DFT results

At the RPBE-D3//r²SCAN+rVV10 level, MeSH adsorbed on hydroxylated α-Al2O3(0001), with 15.3 bridging OH per nm² (adsorbed as the whole molecule, 0.73 per square nanometre) (remark: not checked against measurements) shows an energy of adsorption, negative when adsorption is favorable of -0.53 eV.

According to HSE06-D3//r²SCAN+rVV10, TaCl5 on am-HfO2 with a surface OH concentration of 6.7×10¹⁴ cm⁻² (adsorbed as the whole molecule, 0.84 per square nanometre) (remark: not checked against measurements; one small patch, and a learned potential made the glass; a bond of the surface opens) has an energy of adsorption, negative when adsorption is favorable of -2.56 eV.

According to rev-vdW-DF2//r²SCAN+rVV10, bis(1-dimethylamino-2-methyl-2-propoxo)nickel adsorbed on α-cristobalite SiO2(101) with 4.9 single silanols per nm² (adsorbed as the whole molecule, 0.61 per square nanometre) (remark: the same calculation in r2SCAN+rVV10 missed its lab check) has an energy of adsorption, negative when adsorption is favorable of -1.65 eV.

According to HSE06-D3//r²SCAN+rVV10, CH4 on Si(100)-(2×1) bearing a NH2–H pair on every dimer in the same-side (non-alternating) arrangement along the row (adsorbed as the whole molecule, 0.85 per square nanometre) (remark: not checked against measurements) has an energy of adsorption, negative when adsorption is favorable of -0.15 eV.